First-principles data

monoclinic CdHg₄ZnS₆ (#8), neutral V(Hg) (site 1 of 2), 36-atom cell, μi = μi(pure element) by PET-OMAD-S (machine-learned potential) -> formation energy 2.56 eV
tetragonal Ba₂SrInO (#123), neutral V(In), 40-atom cell, μi = μi(pure element) by r2SCAN meta-GGA (remark: doubtful) -> formation energy 1.83 eV
GaI2 (C2), neutral Ga vacancy (4-fold site), 48-atom cell, I-rich by HSE06 hybrid DFT -> formation energy 1.21 eV
tetragonal CaMg₂Pd₉ (#123), neutral Ca(Pd) (site 2 of 4), 24-atom cell, μi = μi(pure element) by r2SCAN meta-GGA -> formation energy -0.56 eV
orthorhombic HgZnSe₂ (#31), neutral V(Se) (next to 3 Hg and 1 Zn), 32-atom cell, μi = μi(pure element) by DFT (PBEsol) -> formation energy 1.65 eV
tetragonal Cs₂Sr₂AsBi (#99), neutral V(As), 24-atom cell, μi = μi(pure element) by DFT (PBEsol) -> formation energy 3.39 eV
In3Ga2P5 (C2), neutral Ga-on-P antisite (site 3 of 3), 30-atom cell, from the pure elements by DFT (PBEsol) -> formation energy 2.37 eV
monoclinic Ca₃Sb₂S₄Te₂ (#12), neutral Hᵢ, 33-atom cell, μi = μi(pure element) by DFT-LDA (remark: doubtful: it includes the strain energy of another functional's geometry) -> formation energy 1.33 eV
tetragonal HfZrCN (#119), neutral Hf(Zr) (next to 4 C and 2 N), 32-atom cell, μi = μi(pure element) by GAM (remark: doubtful: it includes the strain energy of another functional's geometry) -> formation energy -0.13 eV
monoclinic MnCu₂O₅ (#12), neutral V(Cu) (4-fold site), 32-atom cell, μi = μi(pure element) by DFT (PBEsol) (remark: doubtful) -> formation energy 2.21 eV
monoclinic PbBiO₂F (#11), neutral V(F), 30-atom cell, μi = μi(pure element) by optB86b-vdW (remark: doubtful: it includes the strain energy of another functional's geometry) -> formation energy 4.80 eV
InGaAs2 (Pmm2), neutral As-on-Ga antisite (site 1 of 2), 24-atom cell, from the pure elements by r2SCAN meta-GGA -> formation energy 2.22 eV
triclinic IrRh₂Al₈ (#1), neutral Nᵢ, 33-atom cell, μi = μi(pure element) by mBEEF (remark: doubtful: it includes the strain energy of another functional's geometry) -> formation energy 0.01 eV
tetragonal La₂NiGa₁₀ (#139), neutral V(Ga) (site 1 of 4), 26-atom cell, μi = μi(pure element) by r2SCAN meta-GGA -> formation energy 0.54 eV
hexagonal Sc₂SeS (#194), neutral V(S), 32-atom cell, μi = μi(pure element) by SOGGA (remark: doubtful: it includes the strain energy of another functional's geometry) -> formation energy 4.73 eV
hexagonal Ti₆TaAlC₄ (#187), neutral Ti(Ta), 48-atom cell, μi = μi(pure element) by r2SCAN meta-GGA -> formation energy -0.13 eV
Na2GeO3 (Cm), neutral Na vacancy, 36-atom cell, from the pure elements by r2SCAN meta-GGA -> formation energy 5.03 eV
monoclinic Mg₂GeSi₂O₈ (#12), neutral V(Mg), 26-atom cell, μi = μi(pure element) by HSE06 hybrid DFT -> formation energy 8.87 eV
tetragonal W₂Ru₅Ir (#139), neutral V(Ru) (next to 8 Ru and 4 W), 32-atom cell, μi = μi(pure element) by HSE06 hybrid DFT (remark: doubtful: it includes the strain energy of another functional's geometry) -> formation energy 3.27 eV
MgHg4Zn3S8 (P3m1), neutral Zn-on-Hg antisite (site 2 of 4), 48-atom cell, from the pure elements by DFT (PBEsol) -> formation energy -1.35 eV
monoclinic Ge₇SSe₂Te₄ (#8), neutral Se(Te) (site 3 of 4), 42-atom cell, μi = μi(pure element) by SevenNet-l3i5 (machine-learned potential) -> formation energy -0.26 eV
orthorhombic InGaPSb (#24), neutral In(P), 32-atom cell, μi = μi(pure element) by DFT-LDA (remark: doubtful: it includes the strain energy of another functional's geometry) -> formation energy 1.50 eV
monoclinic Ga₃B₃NAs₅ (#3), neutral V(B) (next to 4 As), 24-atom cell, μi = μi(pure element) by PET-OMAD-S (machine-learned potential) -> formation energy 0.07 eV
TaNbMoP3 (Cm), neutral Mo-on-Ta antisite, 36-atom cell, from the pure elements by HSE06 hybrid DFT (remark: doubtful: it includes the strain energy of another functional's geometry) -> formation energy 0.88 eV
SrHOI (C2/m), neutral H vacancy, 32-atom cell, from the pure elements by r2SCAN meta-GGA (remark: doubtful: it includes the strain energy of another functional's geometry) -> formation energy 2.95 eV
trigonal Mo₃SnS₆Se₂ (#156), neutral V(S) (site 6 of 6), 36-atom cell, μi = μi(pure element) by PET-OMat-S (machine-learned potential) (remark: doubtful: it includes the strain energy of another functional's geometry) -> formation energy 3.07 eV
Ba3Hg10In (C2/m), neutral Ba vacancy (18-fold site), 28-atom cell, from the pure elements by r2SCAN meta-GGA -> formation energy 2.54 eV
monoclinic Ca₄MgSn₃ (#15), neutral Ca(Sn) (next to 8 Ca and 2 Sn), 32-atom cell, μi = μi(pure element) by r2SCAN meta-GGA (remark: doubtful: it includes the strain energy of another functional's geometry) -> formation energy 1.73 eV
monoclinic Pt₃S₂Se₂Te₂ (#12), neutral Ptᵢ, 27-atom cell, μi = μi(pure element) by optB88-vdW (remark: doubtful: it includes the strain energy of another functional's geometry) -> formation energy 1.67 eV
tetragonal ZrVRh₆ (#123), neutral Rh(V), 32-atom cell, μi = μi(pure element) by r2SCAN+D3(BJ) -> formation energy 2.24 eV
monoclinic TaNb₅As₂P₄ (#8), neutral V(Nb) (site 3 of 5), 36-atom cell, μi = μi(pure element) by r2SCAN+D3(BJ) -> formation energy 5.08 eV
orthorhombic In₃GaN₂As₂ (#35), neutral V(N), 32-atom cell, μi = μi(pure element) by r2SCAN+SOC (remark: doubtful: it includes the strain energy of another functional's geometry) -> formation energy 0.39 eV